Computed values

thermal ALD of TiSi2 on Si-terminated C49-TiSi2(021) (axes a < c < b) from TiCl4, then Si2Cl6, then H2, doses: 10 Pa for 2 s then 100 Pa for 10 s then 100 Pa for 10 s, with 5 s purges by a mean-field microkinetic model on r2SCAN+rVV10//rev-vdW-DF2 (worse than guessing on published processes) (remark: this model missed its lab check; no growth of TiSi2; that may be false, as this functional puts deposition too far uphill) => net Si loading per cycle at T = 100 °C 0.00 atoms/nm², net Ti loading per cycle at T = 100 °C 0.00 atoms/nm², net Si loading per cycle at T = 200 °C 0.00 atoms/nm², net Ti loading per cycle at T = 200 °C 0.00 atoms/nm²